Simulation summary

Crystal	Space group	System	Functional	Remark	Anisotropic component (A∥ − A_iso)/2 of the ⁹¹Zr hyperfine tensor [MHz]
monoclinic ZrO2	P2_1/c	C–N complex (C_O–N_O), charge +2, spin 1/2, on the O site with 3 Zr at a mean 2.09 Å and the O site with 3 Zr at a mean 2.09 Å, about C1 symmetry, nucleus: Zr with 6 O at 2.04 to 2.29 Å and 1 C at 2.41 Å, 2.41 Å from the atom with the most spin	r2SCAN on HSE06 geometries	hardly checked against measurements for such a metal; the orbital term is left out, and may be large; the isotropic part lacks core polarization; in a test radical the isotropic part was over 25% off the all-electron value	-4.67
ZrHfO4	Pc	W–vacancy complex (W_Hf–V_Hf), polar orthorhombic phase, Hf and Zr in alternate (001) planes, charge -3, spin 1/2, about C1 symmetry, nucleus: Zr with 7 O at 2.04 to 2.27 Å, 3.49 Å from the atom with the most spin	r2SCAN on HSE06 geometries	hardly checked against measurements for such a metal; the isotropic part lacks core polarization; in a test radical the isotropic part was over 25% off the all-electron value	0.29